DFT results

BrCrI₂ (Amm2, no. 38) | HSE (remark: not the ground state) | computed E_gap 1.6 eV
scandium bismuth sulfide (Sc₄BiS₃) (I4/mmm, no. 139), ε_[110] = -1%, uniaxial | r²SCAN | unit-cell edge length a 5.471 Å | cell length c 10.85 Å | calculated density 4.963 g cm⁻³ | average distance from each atom to its closest neighbor 2.639 Å | shortest bond length from Bi to its first coordination sphere 2.735 Å | longest Bi–neighbour distance in the first coordination sphere 2.911 Å
tin magnesium fluoride (SnMg₂F₆) (P6̄2m, no. 189), ε_[0001] = +1%, uniaxial | GGA-PBEsol (remark: without LO-TO splitting) | highest optical phonon frequency at Γ 452 1/cm
ClH₃LiN (P2₁, no. 4) | r2SCAN+D3(BJ) | harmonic mean of the directional hole effective masses 1.760 m_0
SnPt2S2Se4 (P3m1), +0.75% uniaxial strain along [0001] | DFT-LDA | DOS near EF (about ±0.2 eV) 0.113 states/eV per atom
GaSeTeTl (P6̄m2, no. 187), -4.5% isotropic strain within the (0001) plane | r2SCAN+D3(BJ) | unit-cell edge length a 3.886 Å | cell length c 18.06 Å | calculated density 6.757 g cm⁻³ | average distance from each atom to its closest neighbor 2.700 Å | shortest bond length from Ga to its first coordination sphere 2.435 Å | longest Ga–neighbour distance in the first coordination sphere 2.498 Å
4H-ZnS (P63mc), +1% biaxial strain in the (11-20) plane | HSE | unit-cell edge length a 3.858 Å | cell length c 12.67 Å | calculated density 3.997 g cm⁻³ | average distance from each atom to its closest neighbor 2.356 Å | shortest bond length from S to its first coordination sphere 2.355 Å | longest S–neighbour distance in the first coordination sphere 2.370 Å [experimental value: unstrained ZnS (4H, P63mc): a = 3.814, c = 12.46 Å; unstrained ZnS (α, hexagonal, P63mc): density 3.98 g/cm³]
Ge2H6Cl5SeTa (Cmc21) | vdW-DF-cx (remark: doubtful: it includes the strain energy of another functional's geometry) | enthalpy of formation -0.6 eV per atom
iridium cobalt nickel silicide (IrCoNi₂Si₈) (R3̄m, no. 166), at a pressure of 6 GPa | HSE | mean atomic volume 13 Å^3/atom
AsB₄NP₂ (Pm, no. 6) | GGA-PBEsol | calculated density 3.837 g cm⁻³ | average distance from each atom to its closest neighbor 1.788 Å | unit-cell edge length a 5.091 Å | b-axis lattice constant 3.079 Å | cell length c 5.360 Å | angle β between the conventional lattice vectors a and c 90.17 °
titanium bismuth aluminum oxide (TiBi₂AlO₆) (R3, no. 146) | BEEF-vdW | mean atomic volume 12 Å^3/atom
C₆N₄ (ethenetetracarbonitrile) (P4̄3m, no. 215) | PET-OMat-S+D3(BJ) (machine-learned potential) | G_Hill 316.1 GPa | VRH-averaged elastic modulus E 696.0 GPa | total energy with respect to the P21/c structure -288.0 meV per atom | Poisson's ratio (Voigt–Reuss–Hill average) 0.101 | vL (polycrystal) 14.69 km s⁻¹ | isotropic aggregate VS 9.786 km s⁻¹